Computed values

Formula  Case  Functional  Remark  E_seg^FS, interstitial solute from bulk WSi2 to the WSi2 fracture surface (negative = bound) [eV]
interstitial C at the tetragonal WSi2(110)/Ti-terminated TiN(111) interface  solute coverage 1 atom per 0.71 nm², 4:9 coincidence cell, 0.2° rotation, TiN strained 1.2% and 0.4%  DFT-r2SCAN  not checked against measurements; an idealized interface, with no sites tried inside the TiN; the conductor would break within itself first  -4.76